Computed values

When ScNi2Zn (P4/mmm) is calculated with DFT-PBEsol, the bulk modulus B_0 is 138 GPa.

We ran rVV10 on Pd3Nb2S8 (P-3m1) (remark: without LO-TO splitting) and found that its highest optical phonon frequency at Γ is 477 cm^-1.

When InCuSb (F4̄3m) is calculated with SevenNet-0 (machine-learned potential), the longitudinal wave velocity of the polycrystalline aggregate is 3.055 km/s, the transverse wave speed c_T in a polycrystalline solid is 0.957 km/s and the Debye temperature derived from elastic moduli is 114.7 K.

When Sc2PtPdGa2 (P-6m2) is calculated with DFT (r2SCAN), the formation energy is -1.02 eV atom⁻¹.